When C(Si)-P(Si) in β-Si₃N₄ (charge 0, spin 1/2, about C1 symmetry, nucleus: N with 1 P at 1.54 Å and 1 Si at 1.66 Å, 2.51 Å from the atom with the most spin) is calculated with PBEsol on HSE06 geometries, the isotropic part of the nitrogen-14 hyperfine tensor is 14.2 MHz, the b(¹⁴N) in A∥ = a + 2b is 1.15 MHz, the ¹⁴N NQCC is 1.95 MHz and the integrated spin magnetization in the atom's Voronoi volume is 0.029 electrons.
We ran r2SCAN on HSE06 geometries on the As(Ga) defect in alpha-GaN (charge +1, spin 1/2, about C3v symmetry, nucleus: N with 3 Ga at 1.93 Å and 1 As at 2.16 Å, with the most spin) (remark: this charge is never the stable one; in a test radical the isotropic part was over 25% off the all-electron value) and found that its isotropic part of the nitrogen-14 hyperfine tensor is 107 MHz and its b(¹⁴N) in A∥ = a + 2b is 16.8 MHz.
When a vacancy of N next to interstitial H in wurtzite AlN (P63mc) (charge -1, spin 1/2, about C1 symmetry, nucleus: N with 4 Al at 1.85 to 1.94 Å, 4.85 Å from the atom with the most spin) is calculated with PBEsol on HSE06 geometries, the isotropic part of the nitrogen-14 hyperfine tensor is 15.4 MHz, the b(¹⁴N) in A∥ = a + 2b is 1.41 MHz, the ¹⁴N NQCC is -0.29 MHz and the integrated spin magnetization in the atom's Voronoi volume is 0.037 electrons.